compound & symmetry & system & method & remark & result \\
\hline
SiO$_{2}$ on the polar planes of GaN & - & Ga atom (bonded to 3 N at 1.92 to 1.94 Å and 1 O at 2.01 Å; bonded to the added O; 0.8 Å into the GaN from the interface at the Ga face (0001) of GaN) at a Ga dangling bond (backed by three N) with added OH (charge 0; 0.4 Å into the amorphous SiO2 from the interface at the Ga face (0001) of GaN) in a stack & PBEsol ΔSCF on HSE06 geometries & atoms' shifts narrowly missed their lab check; one small model of the interface & core-level Ga 2p binding-energy shift (relative to the mean line inside the GaN without the defect) 0.43 eV; initial-state part of the Ga 2p shift (relative to the mean line inside the GaN without the defect) 0.18 eV; final-state (screening) part of the Ga 2p shift (relative to the mean line inside the GaN without the defect) 0.25 eV \\
bond scission of adsorbed CH3N(C)CH2CNC that gives CH3N(C)CHCNC* and H* on cobalt (0001) & - & - & r2SCAN+rVV10//rev-vdW-DF2 & not checked against measurements; its magnetic state may differ from rev-vdW-DF2's & reaction energy (each species adsorbed separately) -0.35 eV \\
non-crystalline In-Zn oxide of metal composition In:Zn = 1:5 & - & Zn atom (bonded to 4 O; 2.90 Å from the defect) at interstitial H (charge +1; as a hydroxyl; nearest metals Zn at 2.2 Å, Zn at 2.4 Å, Zn at 2.6 Å, Zn at 2.7 Å and In at 2.8 Å) & r2SCAN & not checked against measurements; a learned potential made the glass; without the cell's charged background, about 0.2 eV higher per unit of positive charge; with the core hole its sign may differ & initial-state Zn 1s binding-energy shift (relative to its element's mean in the defect-free film) 0.13 eV; initial-state Zn 1s binding-energy shift (relative to the same atom without the defect) -0.02 eV \\
c-boron nitride & - & palladium interstitial ($\mathrm{Pd_{i}}$) & HSE06 & a lower state may be missing; this method missed its lab check & highest stable charge 3 e; lowest stable charge -2 e \\
zinc and tin co-doped AlN, rocksalt phase, at 25% and 25% of the cation sites, respectively & - & stress-free, Al$_{24}$Zn$_{12}$Sn$_{12}$N$_{48}$ SQS supercell, one configuration & LDA & the same calculation in r2SCAN+rVV10 missed its lab check & energy relative to the wurtzite phase 388.2 meV per formula unit \\
(111) face of bare platinum & - & ordered monolayer of the phosphonic acid C6H7O3P (R-PO(OH)2 → RPO3* + H2, R = phenyl), surface density 4.28 molecules per nm², 2 in each cell & optB88-vdW on rev-vdW-DF2 geometries & not checked against measurements; noisy by about 0.05 eV & work function of the uncoated surface 5.99 eV \\
gas-phase ion-pair formation e⁻ + PH(NEtMe)2 → P(NEtMe)2⁺ + H⁻ + e⁻ & - & - & ωB97M-V//ωB97X-D3(BJ) & not checked against measurements & thermochemical threshold energy at 0 K 7.76 eV \\
WSe$_{2}$ (tungsten diselenide) & P6$_{3}$/mmc & 2H polytype, pure shear stress on the (0001) plane in the [1$\bar{1}$00] direction & r2SCAN+rVV10 & - & lowest phonon frequency (over a small supercell's wavevectors without the translations, negative if imaginary, at 5.2% shear strain) 0.46 THz \\
bare AlN(10-10) & - & I atom (in H2ISi; bonded to Si, and to Al of the surface) of reacted SiH2I2 (split into H2ISi (on Al and N) and I (on Al)), coverage 1.08 per nm² & PBEsol ΔSCF on r2SCAN+rVV10 geometries & not checked against measurements; other products may be lower & core-level I 3d5/2 binding-energy shift (relative to I bonded to Si in gaseous SiH2I2) -1.34 eV \\
reaction Mo((CH3)3CN)(N(CH3)2)* → Mo(N(CH3)2)* + (CH3)3CN* on Mo/Si-terminated tetragonal MoSi2(110) & - & - & rev-vdW-DF2 & this method missed its lab check; no saddle, and the path may rise further & energy of the proposed path's top above the adsorbed reactant 0.96 eV \\
amorphous Ga-Zn oxide (Ga:Zn = 2:1) & - & O atom (bonded to 3 Ga at 1.82 to 2.19 Å), defect-free, quenched sample 4 & LAK on r2SCAN geometries & such values missed their lab check; a learned potential made the glass & quadrupole coupling C_Q of ¹⁷O 5.29 MHz \\
a-InGaZnO (In:Ga:Zn = 2:1:1) & - & O atom (bonded to 1 In and 2 Ga; to 1 In, 1 Ga and 1 Zn without the defect; 2.08 Å from the defect) at an O vacancy (charge +2; the missing O was bonded to 1 In, 2 Ga and 1 Zn; nearest metals Ga at 2.1 Å, Ga at 2.3 Å, In at 2.7 Å, Ga at 3.0 Å and Zn at 3.0 Å) & r2SCAN & such values missed their lab check; a learned potential made the glass; includes a lasting rearrangement of the glass & quadrupole coupling C_Q of ¹⁷O 6.33 MHz; field-gradient asymmetry η 0.85 \\
GaN(10$\bar{1}$0) (clean surface) & - & C atom (in C2H6N; bonded to 3 H and N; one of 2 alike) of reacted SiH(NMe2)3 (split into C4H13N2Si (on Ga and N) and C2H6N (on Ga)), adsorbate coverage of 1.01 per nm² & HSE06 ΔSCF on r2SCAN+rVV10 geometries & its lab check passed, but had no case like this; other products may be lower & core-level C 1s binding energy (from the vacuum level of the adsorbate-free surface, calibrated to one measured line) 290.11 eV \\
InP(110) (clean surface) & - & C atom (in C2H5Zn; bonded to 2 H, C and Zn) of the adsorbed product of the step ZnEt2 → ZnEt* + Et*, adsorbate coverage of 0.68 per nm² & r2SCAN on r2SCAN+rVV10 geometries & the product may have lower forms & Bader charge of C (ground state) -0.24 e; Bader charge of C (with the core hole, counting its charge) -1.12 e; adsorbate's gain of Bader electrons with the core hole (which overstates the charge transfer) 0.33 \\
H$_{2}$(ads) + F(ads) → HF(ads) + H(ads) on Si-terminated Mo$_{5}$Si$_{3}$(110) & - & - & optB88-vdW//rev-vdW-DF2 & the same calculation in rev-vdW-DF2 missed its lab check; DFT didn't follow the whole path & activation barrier from the separately adsorbed reactants 0.89 eV \\
rock-salt zirconium nitride & - & zirconium-vacancy-assisted migration of zirconium-site nickel, path: the lowest for long-range travel & RPBE & a rival form or path lies close; not checked against measurements & migration volume (positive if pressure raises the barrier) 5.6 Å³; slope of the migration barrier with tensile biaxial strain in the (001) plane (minimum over orientations) -151 meV/%; slope of the migration barrier with tensile biaxial strain in the (001) plane (maximum over orientations) -113 meV/%; slope of the migration barrier with tensile strain under uniaxial stress along [100] (minimum over orientations) -66 meV/%; slope of the migration barrier with tensile strain under uniaxial stress along [100] (maximum over orientations) -35 meV/% \\
(111)-oriented TiN with one NH on every N site of the next growth layer & - & Cl atom (in Cl3Zr; bonded to Zr; accepting an H bond from N; one of 3 alike) of the adsorbed product of the step N-H* + ZrCl4 → N-ZrCl3* + HCl, adsorbate coverage of 1.08 per nm² & PBEsol ΔSCF on r2SCAN+rVV10 geometries & not checked against measurements; an idealized termination; the product may have lower forms & core-level Cl 2p3/2 binding-energy shift (relative to Cl bonded to Zr in gaseous ZrCl4, after adding the adsorbate-free surface's work function) -5.00 eV \\
reaction Ru(C6H6)(chd)* → Ru(cyclo[CH2CHCHCHCHCH])(C6H6)* + H* on Al/Ru-terminated RuAl(110) & - & chd: 1,3-cyclohexadiene & harmonic transition-state theory on r2SCAN+rVV10//rev-vdW-DF2 & the same calculation in rev-vdW-DF2 missed its lab check on barriers; an adsorbate's ring lies on the surface, and has nearly left its metal; the barrier may be too low, as DFT didn't follow the whole path; the slab's lower magnetic state isn't used & log10 of the backward rate constant in s⁻¹ (300 °C, per site at unit coverages) -11.5 \\
H$_{2}$ dissociation (H$_{2}$* → 2 H*) on Mo(321) with 3.0 preadsorbed (CH$_{3}$)$_{3}$CN per nm² & - & surface cell area 1.67 nm² & optB88-vdW//rev-vdW-DF2 & the same calculation in rev-vdW-DF2 missed its lab check on clean surfaces' barriers; the layer has a lower arrangement that the search missed; the layer rearranges into a higher form than its reference, and a lower one may exist; the search may have missed a lower arrangement of the layer; the clean surface's cell may differ in width & energy of the transition state less that on the clean surface, both relative to the gas 0.22 eV \\
aminated monoclinic HfO2(001), with 3.8 bridging NH2 and 3.8 bridging OH per nm² & - & Co atom (in C7H5CoO2; bonded to 7 C) of reacted CoCp(CO)2 (turned into C7H7CoNO2 (with NH2 from the slab, on Hf)), coverage 0.95 per nm² & PBEsol ΔSCF on r2SCAN+rVV10 geometries & its lab check passed, but had no case like this; the surface is metastable, as it has a lower form; its calibration, in a metal, may not carry over; other products may be lower; less sure for a transition metal in a compound & core-level Co 2p3/2 binding energy (from the vacuum level of the adsorbate-free surface, calibrated to one measured line) 784.03 eV \\
0.25 ML O(hcp)/Ru(0001)-(2×2) & - & intact adsorbed SiMe3(OH), adsorbate coverage of 0.99 per nm² & r2SCAN on r2SCAN+rVV10 geometries & - & work function with the adsorbate 4.26 eV \\
wurtzite ZnO with Cd on 8.33% of the cation sites & - & (0001) film at +3% biaxial strain, one quasi-random Zn44Cd4O48 cell, uniform polarization reversal through the layered hexagonal structure & r2SCAN & the same calculation in r2SCAN+rVV10 missed its lab check; real films switch at far lower fields & intrinsic coercive field from the path's steepest slope (forward) 15.2 MV/cm; intrinsic coercive field from the path's steepest slope (backward) 15.1 MV/cm \\
Co impurity at the fcc Ir Σ9 (221)[1$\bar{1}$0] symmetric tilt GB & - & substitutional solute on the Ir site, 1.13 atoms nm⁻² & r2SCAN + Landauer transport & this method missed its lab check on pure metals' clean boundaries; what a magnetic solute adds depends strongly on the functional; may not be converged & specific resistance added to the clean boundary's 0.058 fΩ m²; specific resistance 0.692 fΩ m²; mean electron reflection probability 57.5 %; Landauer conductance per area 0.8309 ×10¹⁵ S/m² \\
reaction Co(tmeda)Cl2* → Co(CH3N(CH2)CH2CH2N(CH3)CH3)Cl2* + H* on Co/Si-terminated CoSi(100) precovered with 3.8 I per nm² & - & 1.56 nm² cell, tmeda: tetramethylethylenediamine & optB88-vdW//rev-vdW-DF2 & the same calculation in rev-vdW-DF2 missed its lab check on clean surfaces' barriers; the search may have missed a lower arrangement of the layer & activation barrier from the adsorbed reactant 1.49 eV \\
hydroxylated anatase TiO$_{2}$(001) surface (4.7 terminal OH/nm²) & - & surface Ti atom (bonded to 5 O, and to N of the adsorbate; 1.6 Å below the adsorbate-free surface's top heavy atom) beside intact adsorbed benzotriazole, adsorbate coverage of 0.78 per nm² & HSE06 ΔSCF on r2SCAN+rVV10 geometries & its lab check passed, but had no case like this; the real surface's full reconstruction is left out; its calibration, in a metal, may not carry over; less sure for a transition metal in a compound & core-level Ti 2p3/2 binding energy (from the vacuum level of the adsorbate-free surface, calibrated to one measured line) 463.78 eV \\
cubic gallium phosphide & - & substitutional rhodium impurity at the gallium site (RhGa), total magnetic moment 2 μB for q = 0 and 3 μB for q = -1, metastable configuration at q = 0 & DD-r2SCAN & such values missed their lab check & vertical emission energy if radiative (electron capture at charge 0) 1.23 eV; vertical photoionization energy (electron release from charge -1) 1.57 eV; vertical emission energy if radiative (hole capture at charge -1) 0.78 eV; vertical photoionization energy (hole release from charge 0) 1.13 eV \\
CO on the (101) face of Al/Cu-terminated θ-CuAl$_{2}$ & - & - & r2SCAN+rVV10//rev-vdW-DF2 & the same calculation in rev-vdW-DF2 missed its lab check on binding energies & harmonic free energy of adsorption at 10 Pa (200 °C) 0.44 eV; harmonic free energy of adsorption at 10 Pa (300 °C) 0.69 eV; harmonic free energy of adsorption at 10 Pa (400 °C) 0.93 eV \\
monoclinic zirconia & P2$_{1}$/c & defect pair of a substitutional hafnium impurity at the zirconium site and interstitial oxygen ($\mathrm{Hf_{Zr}}$–$\mathrm{O_{i}}$), charge -1, spin 1/2, about C1 symmetry, nucleus: Zr with 8 O at 2.06 to 2.37 Å, 2.35 Å from the atom with the most spin & PBEsol on HSE06 geometries & this charge is never the stable one; the isotropic part is numerically unsure by about 3 MHz; the isotropic part lacks core polarization & isotropic ⁹¹Zr hyperfine coupling a 4.34 MHz \\
Ge(111)-H surface & - & reaction GeH3SiH3(g) + H* → GeH3* + SiH4(g) (exchange with a surface group; the molecule's Ge atom gives one of its own H atoms to the leaving group, and takes the surface's) at a surface Ge atom, 1.25 nm² surface cell & rev-vdW-DF2//r2SCAN+rVV10 & not checked against measurements & adsorption energy before reaction (negative if bound) -0.21 eV; reaction energy (from the separated reactants to the separated products) -0.45 eV; reaction energy (from the separated reactants to the adsorbed products, before desorption) -0.57 eV; desorption energy of the gaseous product 0.13 eV \\
O_i near the a-HfO$_{2}$/1L-WSe$_{2}$ interface & - & 6.8 Å deep in the a-HfO$_{2}$ layer measured from interface 2, with bonds to 2 Hf and 1 O when charged 0, and to 3 Hf when charged -2 & HISS & one site in one model; shallow levels aren't counted; its depth differs with its charge & stable charge across the gap of monolayer WSe2 -2 e \\
reaction HfHCpCl* → HfH(Cp)* + Cl* on Hf/N-terminated HfN(100) & - & - & harmonic transition-state theory on RPBE//rev-vdW-DF2 & - & log10 of the forward rate constant in s⁻¹ (200 °C) 3.3; log10 of the forward rate constant in s⁻¹ (300 °C) 4.9; log10 of the forward rate constant in s⁻¹ (400 °C) 6.1; log10 of the backward rate constant in s⁻¹ (300 °C, per site at unit coverages) 6.9 \\
hafnon (hafnium silicate) & - & substitutional yttrium impurity at the hafnium site (YHf), M$_{tot}$ = 1 μ_B at q = 0, M$_{tot}$ = 0 μ_B at q = -1 & DD-r2SCAN & - & mass-weighted displacement ΔQ between the charge states (0/-1) 3.65 amu^½ Å; largest displacement of an atom between the charge states (0/-1) 0.37 Å \\